Ba2SrTaO6 (P21/c, No. 14), sodium incorporated on the strontium sublattice, 1/4 substitution
functional: DFT (LDA)
remark: doubtful: it includes the strain energy of another functional's geometry
substitution energy: 4.5 eV